First-principles data

Task: estimate the at 0 K, r²SCAN result for NaNbO3 (sodium niobium oxide) (R3c).
Answer: largest clamped Pockels coefficient r 41.03 pm/V, clamped n³r in the best direction 418.9 pm/V and largest clamped n³r over the permittivity along the field 12.05 pm/V

Q: What does at 0 K, r²SCAN+rVV10 give for BaBS3 (P1)?
A: The largest clamped Pockels coefficient r is 4.21 pm/V, the clamped n³r in the best direction is 38.3 pm/V and the largest clamped n³r over the permittivity along the field is 3.75 pm/V.

Q: What does at 0 K, r²SCAN give for 6H-SiC (P63mc)?
A: The largest clamped Pockels coefficient r is 0.28 pm/V, the largest clamped n³r over the permittivity along the field is 0.48 pm/V and the clamped n³r in the best direction is 4.8 pm/V.

Task: estimate the at 0 K, the Pockels tensor result for Mo2V2LiNaO12 (P-1).
Answer: largest clamped Pockels coefficient r 0.00 pm/V, clamped n³r over the permittivity along the field in the best direction 0.00 pm/V and largest clamped n³r 0.00 pm/V

Q: What does at 0 K, r²SCAN give for TiHfZn2N4 (Pc)?
A: The largest clamped Pockels coefficient r is 3.42 pm/V, the largest clamped n³r over the permittivity along the field is 4.33 pm/V and the clamped n³r in the best direction is 63.6 pm/V.